DFT results

| crystal | symmetry | case | functional | theoretical bandgap energy [eV] |
|---|---|---|---|---|
| Co2CuAl2 | I4/mmm | (110) surface, 8.0 Å film | r²SCAN | 0.00 |